Formula & Symmetry & System & Functional & Result \\
\hline
rhombohedral Ba$_3$Au$_2$ & R$\bar{3}$, rhombohedral & - & DFT-PBEsol & mean atomic volume 35.9 Å³/atom \\
rhombohedral MgGe(BO$_3$)$_2$ & R$\bar{3}$, rhombohedral & - & r²SCAN+U & net magnetic moment μ 0.00 μB per atom \\
cubic Sc$_4$GeTe$_3$ & Pm$\bar{3}$m, cubic & - & r²SCAN+rVV10 & weighted surface energy γ̄ (Wulff shape) 0.584 J/m²; Wulff area fraction of the main facet family 100 %; Wulff shape flatness 1; Wulff shape elongation 1; sphericity of the Wulff shape 0.81; E$_{form}$ (5 nm NP) -1.084 eV per atom \\
monoclinic Ca$_2$RuSi$_2$ (20$\bar{1}$) surface & C2/m, monoclinic & - & DFT-r2SCAN & work function φ 2.40 eV \\
TiZn3Ga3 & R-3m & - & DFT-r2SCAN & net magnetic moment μ 0.00 μB per atom \\
orthorhombic La$_2$Pd$_4$Zn$_5$ (011) surface & Fmmm, orthorhombic & - & RPBE & specific surface energy 0.88 J/m² \\
Zr5Pb3Sn & P63/mcm & (0001) surface & DFT-r2SCAN & specific surface energy 1.40 J/m² \\
monoclinic Na$_2$AsS$_3$ & C2/m, monoclinic & - & DFT-r2SCAN & net magnetic moment μ 0.00 μB per atom \\
tetragonal YHfSn & P4/nmm, tetragonal & - & DFT-r2SCAN & bulk modulus B$_0$ 82 GPa \\
SrAgHg & Pnma & - & DFT-r2SCAN & rigidity modulus 13 GPa; Young's modulus 35 GPa \\
Gd2OsAg & Fm-3m & - & DFT-r2SCAN & maximum local magnetic moment 7.15 Bohr magnetons; saturation magnetization 1.93 T; absolute DOS spin polarization at E$_F$ 20 %; energy change from FM to the most stable non-FM ordering 21 meV per magnetic atom \\
Pd4B & C2/c & (100) surface & DFT-r2SCAN & specific surface energy 1.49 J/m² \\